A Si atom occupying an Au lattice site (SiAu) in beta-Ti3Au (Pm-3n) (on 1 of 8 sublattice sites) was studied in r2SCAN+SOC, where its electronic DOS in a window of about ±0.4 eV centered on the Fermi energy equals 0.973 states/eV per atom.
MgHgPbGeAs4 (C2) was studied in PET-OMat-S (machine-learned potential), where its atomic volume equals 28.4 Å3/atom.
Within HSE06 hybrid DFT, a neutral O interstitial defect (O_{i}) in LaCr2Si2C (P4/mmm) (24 atoms/cell) (remark: doubtful: the cells may be in different spin or electronic states, so their differences needn't come from the stated change) is found to have an electronic DOS in a window of about ±0.4 eV centered on the Fermi energy of 0.314 states/eV per atom.
Within DFT-LDA, Ni2AgAl3 (P3m1) is found to have a computed band-gap energy of 0.00 eV.
A neutral vacancy on the Nb sublattice (VNb) in TiNbWN3 (P-6) (36-atom supercell, referenced to the pure elements) was studied in SevenNet-0 (machine-learned potential), where its formation enthalpy equals 1.40 eV.
The (1 1 0) face of BaZnOS (barium zinc oxysulfide) (Pca2_1) (film 10.2 angstroms in thickness) was studied in WC, where its EA equals 1.62 eV.
Within DFT (PBEsol), Ag2HgGeSe4 (I-42m) is found to have a B0 of 56 GPa.
A neutral Na self-interstitial (Na_{i}) in double perovskite Cs2NaSbCl6 (30 atoms/cell) was studied in Hartree-Fock, where its computed HOMO-LUMO energy gap ΔEHL equals 8.379 eV.
A sheet of ScSe5 (Cmcm) (1 layer thick) was studied in r2SCAN+D3(BJ), where its mean distance to the closest neighbouring atom equals 2.507 Å, its thickness d from the bottommost to the topmost atom equals 5.689 Å, its unit cell dimension a equals 3.516 Å and its b-axis lattice constant equals 12.37 Å.
Within r2SCAN meta-GGA, Y4Ni3RuGa (Cm) is found to have an atomic volume of 19.5 Å3/atom.
Within DFT (PBEsol), Ta3NiS6 (P6_322) is found to have an electronic DOS in a window of about ±0.4 eV centered on the Fermi energy of 0.509 states/eV per atom, a spin polarisation of the electronic states near the Fermi level of 0.31 % and a largest local spin magnetic moment μ_spin of 0.678 μ_B.
Within r2SCAN meta-GGA, a neutral Cu-on-Pt antisite in Pt2CuIn (I4/mmm) (32-atom cell, from the pure elements) is found to have a formation enthalpy of 0.75 eV.
A neutral Hg vacancy (site 2 of 2) in Hg2Zn4S5Se (P3m1) (36-atom cell) was studied in r2SCANh (remark: doubtful: the run may have ended in a false, metastable or unconverged electronic or spin state), where its computed widest band gap in the vicinity of the Fermi level equals 0.985 eV, its computed HOMO-LUMO energy gap ΔEHL equals 0.000 eV, its total magnetic moment per cell equals 0.500 μ_B and its largest local spin magnetic moment μ_spin equals 0.086 μ_B.
Within vdW-DF-C09, a SrMg4Ag2(0 0 1) slab (P4_2/mnm) (film 4.6 angstroms in thickness) (remark: doubtful) is found to have a workfunction of 2.93 eV.
CaOBr (C2/m) was studied in rVV10, where its harmonic average of the effective mass of holes over crystal directions equals 1.083 m₀.
Within PET-OMat-S (machine-learned potential), In3P2Sb (Pmm2) is found to have an atomic volume of 29.6 Å3/atom.
Within r2SCAN meta-GGA, Mg substituting for Ca (site 1 of 2) in NaCa2AgBr6 (R3) (1 in 6) is found to have a ΔE_sub of 1.99 eV.
Within PET-OMAD-S (machine-learned potential), a BaSbAs(11-20) slab (P3m1) (film 14.4 angstroms in thickness) (remark: doubtful) is found to have a surface energy σ of 0.24 J/m².
Within HSEsol, Na substituting for V in VRh3 (Pm-3m) (1 in 8) is found to have an electronic DOS in a window of about ±0.4 eV centered on the Fermi energy of 0.484 states/eV per atom.
Within r2SCAN+D3(BJ), Ni2CuTe2S4 (Cm) is found to have an atomic volume of 17.5 Å3/atom.
A neutral Mo-on-Ta antisite in TaMo7 (P4/mmm) (32-atom cell) was studied in HSE06 hybrid DFT, where its electronic DOS in a window of about ±0.4 eV centered on the Fermi energy equals 0.408 states/eV per atom.
Within HSE06 hybrid DFT, a PtPdZn4(1 0 0) slab (C2/m) (film 12.2 angstroms in thickness) is found to have an electronic DOS in a window of about ±0.2 eV centered on the Fermi energy of 0.212 states/eV per atom.
Within r2SCAN meta-GGA, AuAg3 (I4/mmm) is found to have a unit cell dimension a of 4.108 Å and a lattice parameter c of 8.218 Å.
an Ag3Cu7(1 1 0) slab (P4mm) (film 5.8 angstroms in thickness) was studied in DFT-LDA (remark: doubtful: it includes the strain energy of another functional's geometry), where its surface energy σ equals 1.61 J/m².
an ordered Hg0.5Zn0.5S0.5Se0.5(1 1 0) slab (P222_1) (film 12.2 angstroms in thickness) was studied in PET-MAD-S 1.6 (machine-learned potential), where its surface energy σ equals 0.29 J/m².
Within r2SCAN+SOC, an InSnSb(11-20) slab (R3m) (film 8.5 angstroms in thickness) is found to have a surface energy σ of 0.37 J/m².
Sr3Ga2As4 (C2/c) was studied in HSE06 hybrid DFT, where its average distance d_avg from Ga to the 4 nearest atoms equals 2.509 Å.
a Zr3MnAl3Si2(10-10) slab (P-62m) (film 5.7 angstroms in thickness) was studied in HSE06 hybrid DFT (remark: doubtful: it includes the strain energy of another functional's geometry), where its surface energy σ equals 1.75 J/m².
Within r2SCAN meta-GGA, a neutral Ti vacancy in anatase TiO2 (I41/amd) (30-atom cell) is found to have an average displacement of first-nearest-neighbor atoms away from the defect site of 0.216 Å and a largest atomic shift in the host crystal of 0.478 Å.
a hexagonal LaH3O3(0001) slab (P6_3/m) (film 7.6 angstroms in thickness) was studied in DFT (PBEsol), where its EA equals 1.57 eV.
Within r2SCAN+D3(BJ), Nb2WVS8 (Pmm2) (remark: doubtful: a missing or small moment may come from starting with too little spin, or none) is found to have an electronic DOS in a window of about ±0.4 eV centered on the Fermi energy of 0.560 states/eV per atom.
Within HSE06 hybrid DFT, an Ag4Sn(1 0 1) slab (I4/m) (film 3.5 angstroms in thickness) is found to have an electronic DOS in a window of about ±0.2 eV centered on the Fermi energy of 0.294 states/eV per atom.